Simulation summary

We ran r²SCAN + one-dimensional multiphonon theory with HSE06 coupling on the (V_N–Ca_Ga) defect complex in wurtzite gallium nitride (total spin moment of 0 μB in the +2 charge state and 1 μB in the +1 charge state) (remark: from an extrapolated curve; other routes probably dominate; such values missed their lab check badly, and real capture can be far faster) and found that its direct non-radiative multiphonon capture cross-section for electrons at room temperature, defect initially in charge state +2 is 2.8e-17 cm².